{"compound": "Sr3CaN2F2", "space_group": "R-3m", "method": "r²SCAN", "calculated minimum direct band gap [eV]": 1.802}
{"compound": "nitrate of soda", "space_group": "R3̄c", "system": "keeping the AgNO₃ lattice", "method": "HSE06", "calculated minimum direct band gap [eV]": 5.405}
{"compound": "I₅LiSn₂", "space_group": "C2", "system": "uniaxial strain ∥ [100]: -1%", "method": "HSE12s+SOC", "calculated minimum direct band gap [eV]": 1.725}
{"compound": "indium monophosphide", "system": "+2.4% [110]/[001] shear strain", "method": "PBE0-1/3", "calculated minimum direct band gap [eV]": 2.440, "expt.": "unstrained InP (zincblende, F-43m): band gap = 1.34 eV (298 K, direct)"}
{"compound": "1T-SnSe2", "space_group": "P-3m1", "system": "+3.38% shear strain between [11-20] and [0001]", "method": "optB88-vdW", "calculated minimum direct band gap [eV]": 0.443, "expt.": "unstrained SnSe2 (CdI2 type, P-3m1): smallest direct gap = 1.97 eV (single crystal, 77 K, allowed direct transitions, optical absorption edge)"}
{"compound": "AlIrMgTi", "space_group": "F4̄3m", "method": "vdW-DF-cx", "calculated minimum direct band gap [eV]": 1.296}
{"compound": "SiSn", "space_group": "P63mc", "system": "+1% biaxial strain in the (0001) plane", "method": "r²SCANh", "calculated minimum direct band gap [eV]": 0.892, "energy difference ΔE with respect to the unstrained lattice [meV/atom]": 2.601, "mean in-plane stress (negative in compression) [GPa]": 1.518}
{"compound": "MgS", "space_group": "F-43m", "method": "DD-RSH-CAM", "calculated minimum direct band gap [eV]": 5.376}
{"compound": "Al₆As₃GaP₄", "space_group": "R3m", "system": "(112̄0)-plane biaxial strain: +1%", "method": "r²SCANh", "calculated minimum direct band gap [eV]": 2.476}
{"compound": "In2GaAl2P5", "space_group": "R3m", "method": "HSE06", "calculated minimum direct band gap [eV]": 1.958}
{"compound": "BIn₂P₃", "space_group": "I4̄m2", "system": "(001) plane strained biaxially by -1.5%, remaining dimensions unchanged", "method": "HSE06", "calculated minimum direct band gap [eV]": 1.096}
{"compound": "Al3P2As", "space_group": "C222", "method": "LDA", "calculated minimum direct band gap [eV]": 1.417}
{"compound": "Cs2Rb2BeAsP", "space_group": "R3m", "system": "+2.25% biaxial strain in the (0001) plane", "method": "DD-r²SCANH", "calculated minimum direct band gap [eV]": 2.224}
{"compound": "CdHgMg₂Te₄", "space_group": "P3m1", "method": "r²SCAN", "calculated minimum direct band gap [eV]": 0.958}
{"compound": "Cs₃Pd₂RbTe₄", "space_group": "C2", "method": "PBEsol", "calculated minimum direct band gap [eV]": 0.965}
{"compound": "Cs2CaCd2Se4", "space_group": "C2/m", "system": "-3% biaxial strain in the (010) plane", "method": "HSE06", "calculated minimum direct band gap [eV]": 2.381}